Task: estimate the HISS+SOC result for the (010) surface of Cd2HgO3 (Imm2) (16.2 Å film).
Answer: computed minimum direct band gap 1.299 eV

Q: What does HSE06 give for the CoCs3H6 (1 1 0) surface (Fm-3m) (6.2 Å film)?
A: The computed minimum direct band gap is 2.551 eV.